Within r2SCAN, D019 Fe3Ga (+0.8% uniaxial strain along [0001]) is found to have a lowest zone-center optical phonon frequency (negative if imaginary) of 73.55 cm^-1.
Within HSE12s, orthorhombic NiGe is found to have a lowest zone-center optical phonon frequency (negative if imaginary) of 106.7 cm^-1.
Within PET-OMat-S (machine-learned potential), RhNiIn2 (#225) is found to have a lowest zone-center optical phonon frequency (negative if imaginary) of 98.53 cm^-1.
GaB2P3 (#44) was studied in LDA, where its lowest zone-center optical phonon frequency (negative if imaginary) equals 140.0 cm^-1.
Within r2SCAN, half-Heusler ZrRuTe (+0.8% uniaxial strain along [111]) is found to have a lowest zone-center optical phonon frequency (negative if imaginary) of 177.0 cm^-1.
Within LDA, RbAgBr2 (#166) (on the lattice of RbKBr2) is found to have a lowest zone-center optical phonon frequency (negative if imaginary) of -29.45 cm^-1, an average ε∞ of 3.665, a directionally averaged long-wavelength refractive index of 1.915 and a double refraction (ne − no) of -0.135.
Rh2PdAl (P4/mmm) (on the lattice of Rh2CuAl) was studied in HSE06, where its lowest zone-center optical phonon frequency (negative if imaginary) equals 76.35 cm^-1.
SrAu3Ga2 (#191) was studied in HSE06, where its lowest zone-center optical phonon frequency (negative if imaginary) equals 38.92 cm^-1.
LaBiO2Se (#11) (+3% uniaxial strain along [001], other dimensions held) was studied in PBEsol, where its lowest zone-center optical phonon frequency (negative if imaginary) equals 55.33 cm^-1, its average ε∞ equals 7.447 and its directionally averaged long-wavelength refractive index equals 2.729.
Within HISS, fluorite-type LuH2 is found to have a lowest zone-center optical phonon frequency (negative if imaginary) of 995.9 cm^-1.
Cd2GeO4 (C2/m) (on the lattice of Cd2SnO4) was studied in r2SCAN, where its lowest zone-center optical phonon frequency (negative if imaginary) equals -116.4 cm^-1.
MnMoF6 (#148) was studied in PBEsol, where its lowest zone-center optical phonon frequency (negative if imaginary) equals 90.98 cm^-1.